compound; space group; theory; result
Y2Rh2Au; P4/mbm, tetragonal; r²SCAN; "Y 4d projected DOS at the Fermi level (states/eV per Y atom) 0.52; Rh 4d projected DOS at the Fermi level (states/eV per Rh atom) 0.47; Au 5d projected DOS at the Fermi level (states/eV per Au atom) 0.11"
Mn3P2 (manganese(II) phosphide); P-4m2, tetragonal; r²SCAN; magnetic moment 0.0 μB/atom